crystal  symmetry  functional  result
Cs1 Mn4 S8  R-3m, #166  r²SCAN+rVV10  Cs 5p orbital occupancy per atom 6.0; band center ε_5p − EF of occupied Cs states -8.91 eV; Mn 3d orbital occupancy per atom 5.3; band center ε_3d − EF of occupied Mn states -3.94 eV; S 3p orbital occupancy per atom 4.7; band center ε_3p − EF of occupied S states -3.66 eV
Au1 Hf4 N3  P63/mmc, #194  r2SCAN  Au 5d orbital occupancy per atom 9.5; band center ε_5d − EF of occupied Au states -5.01 eV; Hf 5d orbital occupancy per atom 2.6; band center ε_5d − EF of occupied Hf states -3.91 eV; N 2p orbital occupancy per atom 4.1; band center ε_2p − EF of occupied N states -5.87 eV
Pd6Cu5P  Immm  r2SCAN  Pd 4d orbital occupancy per atom 9.4; band center ε_4d − EF of occupied Pd states -3.21 eV; Cu 3d orbital occupancy per atom 9.8; band center ε_3d − EF of occupied Cu states -2.27 eV; P 3p orbital occupancy per atom 3.4; band center ε_3p − EF of occupied P states -5.60 eV
SrCu2O2  I41/amd  r2SCAN  Cu 3d orbital occupancy per atom 9.6; DOS-weighted average of E − E_VBM over occupied Cu 3d states -1.78 eV; O 2p orbital occupancy per atom 5.3; DOS-weighted average of E − E_VBM over occupied O 2p states -4.12 eV
Ge3 O25 P6 Si2  P-31c, #163  r2SCAN  Ge 4s orbital occupancy per atom 0.6; DOS-weighted average of E − E_VBM over occupied Ge 4s states -9.75 eV; Ge 4p orbital occupancy per atom 1.0; DOS-weighted average of E − E_VBM over occupied Ge 4p states -6.55 eV; Si 3p orbital occupancy per atom 0.9; DOS-weighted average of E − E_VBM over occupied Si 3p states -6.25 eV
Mn1 N4 Sc3  Cmmm, #65  r2SCAN  Mn 3d orbital occupancy per atom 5.1; band center ε_3d − EF of occupied Mn states -3.58 eV; Sc 3d orbital occupancy per atom 1.4; band center ε_3d − EF of occupied Sc states -3.59 eV; N 2p orbital occupancy per atom 4.3; band center ε_2p − EF of occupied N states -3.55 eV
Ba2 Nb1 O6 Sr1  C2/m, #12  r2SCAN  Ba 5p orbital occupancy per atom 5.9; band center ε_5p − EF of occupied Ba states -10.59 eV; Nb 4d orbital occupancy per atom 2.5; band center ε_4d − EF of occupied Nb states -2.98 eV; O 2p orbital occupancy per atom 5.1; band center ε_2p − EF of occupied O states -1.48 eV
As3 C3 Ti4 W2  C2/c, #15  r2SCAN  As 4s orbital occupancy per atom 1.6; band center ε_4s − EF of occupied As states -11.79 eV; As 4p orbital occupancy per atom 3.7; band center ε_4p − EF of occupied As states -3.90 eV